DFT results

With PBEsol, we obtain for ZnSnAsP (space group P-4) (2 + 2 superlattice) an energy of formation of -0.16 eV/atom.
Calculations on Ba₂Sr₂Hg₃Ga (space group Pm) (SL with (m, n) = (2, 2)) with HSE06 yield an energy of formation of -0.46 eV/atom.
Calculations on InBiTeSe (space group R3m) (1 + 1 superlattice) with BLYP yield an energy of formation of -0.40 eV/atom.
Calculations on Li₂Se₂AsPS₂ (space group Pm) (SL with (m, n) = (1, 1)) with LDA yield an energy of formation of -0.66 eV/atom.
Calculations on CrHfC2 (space group I41/amd) with r2SCAN+rVV10 (remark: doubtful) yield an energy of formation of -0.38 eV/atom.
With MS-PBEl, we obtain for TaNi₂Pd (space group Pmmn) (remark: doubtful: it includes the strain energy of another functional's geometry) an energy of formation of -0.35 eV/atom.
Calculations on rock-salt ZnTe (space group Fm-3m) with LDA yield an energy of formation of -0.15 eV/atom. Experiment gives ZnTe (F-43m) a formation enthalpy of -28.1 kcal/mol (298 K).
Calculations on Hf₂RuRh (space group P4/mmm) (SL with (m, n) = (1, 1)) with PET-OMat-S (machine-learned potential) yield an energy of formation of -0.82 eV/atom.
Calculations on Ti2ZnCdMg4 (space group P4/mmm) (2 + 2 superlattice) with LDA (remark: doubtful: it includes the strain energy of another functional's geometry) yield an energy of formation of 0.03 eV/atom.
Calculations on TaZn₃ (space group P6̄m2) with RPA@r2SCAN yield an energy of formation of 0.05 eV/atom.
Calculations on Mg₄Ta₂Pd₃Pt₃ (space group P4/mmm) (SL with (m, n) = (1, 1)) with r2SCAN yield an energy of formation of -0.70 eV/atom.
Calculations on WHfS₄ (space group Cmm2) with HSE06+D3(BJ) (remark: doubtful: it includes the strain energy of another functional's geometry) yield an energy of formation of -1.15 eV/atom.
With RPA@r2SCAN, we obtain for Mg₂RuAg (space group P4/mmm) an energy of formation of -0.05 eV/atom.
With LDA, we obtain for BiTaO4 (space group P2/c) (remark: doubtful: it includes the strain energy of another functional's geometry) an energy of formation of -2.56 eV/atom.
With MACE-MPA-0 (machine-learned potential), we obtain for In2SeS (space group P4/mmm) (1 + 1 superlattice) an energy of formation of -0.41 eV/atom.
Calculations on monoclinic Cu₂SiS₃ (space group Cc) with r2SCAN (remark: doubtful: it includes the strain energy of another functional's geometry) yield an energy of formation of -0.56 eV/atom.
With SCAN+rVV10, we obtain for SiSSe (space group C2/m) (remark: doubtful: it includes the strain energy of another functional's geometry) an energy of formation of -0.64 eV/atom.
With r2SCAN-L, we obtain for NaAgCdSe2 (space group P3m1) an energy of formation of -0.70 eV/atom.
With MACE-MPA-0+D3(BJ) (machine-learned potential), we obtain for GeSe₂ (space group P2₁/c) an energy of formation of -0.26 eV/atom. Measurements on GeSe2 (phase not stated) find a formation enthalpy of -93.2 kJ/mol (single crystal, 298.15 K, mean of two discrepant calorimetric methods, uncertainty 12 kJ/mol, fluorine combustion).
With LAK, we obtain for PdPtNi₂Ge₂ (space group P2₁/m) (SL with (m, n) = (2, 2)) (remark: doubtful: it includes the strain energy of another functional's geometry) an energy of formation of -0.34 eV/atom.
Calculations on Li₂Lu₂Pd₂SiGe (space group R3m) (SL with (m, n) = (2, 2)) with SevenNet-0 (machine-learned potential) yield an energy of formation of -0.71 eV/atom.
Calculations on AlInSe2 (space group Pmmm) (3 + 3 superlattice) with r2SCAN yield an energy of formation of -0.57 eV/atom.
Calculations on Hf₂Ge (space group I4/mcm) with LDA yield an energy of formation of -0.72 eV/atom.
With LDA, we obtain for Rb2MnBr2Cl2 (space group I4/mmm) (1 + 1 superlattice) (remark: not the ground state) an energy of formation of -1.79 eV/atom.
With HSE06, we obtain for SnS₂ (space group I4̄2d) an energy of formation of -0.36 eV/atom. In experiments on SnS2 (P-3m1), the formation enthalpy is -153.6 kJ/mol (298 K).
With PBEsol, we obtain for Zr8Cu2AsP (space group P4/m) (2 + 2 superlattice) an energy of formation of -0.59 eV/atom.
With RPA@r2SCAN, we obtain for ScNbO₄ (space group P2₁2₁2) an energy of formation of -3.23 eV/atom.
With rSCAN, we obtain for PdNi3Ge2 (space group P4mm) (remark: doubtful: it includes the strain energy of another functional's geometry) an energy of formation of -0.33 eV/atom.
With r2SCAN+D3(BJ), we obtain for Mg₂ZnAs₂ (space group P3m1) an energy of formation of -0.61 eV/atom.
With PET-MAD-S 1.6 (machine-learned potential), we obtain for Hf₂GaC (space group R3̄m) an energy of formation of -0.85 eV/atom.
Calculations on Ti₃NbCu₂ (space group P4/mmm) with PBEsol yield an energy of formation of -0.02 eV/atom.
Calculations on LiBS2 (space group I-42d) with RPA@r2SCAN yield an energy of formation of -1.04 eV/atom.